Computed values

When the (100) surface of Cu2MnSiS4 (space group I-42m) (10.6 Å film) is calculated with PET-OMat-S (machine-learned potential), the surface energy is 0.83 J/m2. When the (100) face of TaPd8 (space group I4/mmm) (slab thickness = 8.2 Å) is calculated with HSE06 (remark: doubtful: it includes the strain energy of another functional's geometry), the surface energy is 1.79 J/m2. We ran r²SCAN on the (100) face of Ca3Hf2TaN6 (space group C2/m) (slab thickness = 20.8 Å) and found that its surface energy is 1.16 J/m2. When the (11-20) face of Mg2Cd2S3Te (space group P3m1) (slab thickness = 6.3 Å) is calculated with PET-OMat-S (machine-learned potential), the surface energy is 0.32 J/m2.